SiH2I2* → SiH2I* + I* on Ni/Si-terminated NiSi(111) with 1.9 EtCp/nm² preadsorbed, slab area 1.54 × 10⁻¹⁴ cm² per cell / harmonic transition-state theory on RPBE//rev-vdW-DF2 / log10 of the backward rate constant in s⁻¹ (300 °C, per site at unit coverages): -2.1 / log10 of the reaction probability per collision from the gas (300 °C, if the layer doesn't block it): -8.3
reaction MoCp2Cl2* + Si(CH3)3* → MoCp2Cl* + SiCl(CH3)3* on Mo(110) / harmonic transition-state theory on RPBE//rev-vdW-DF2 (remark: an adsorbate's ring lies on the surface, and has nearly left its metal; the barrier may be far too high, as the path may not begin at the reactant's lowest pose) / log10 of the backward rate constant in s⁻¹ (300 °C, per site at unit coverages): -22.8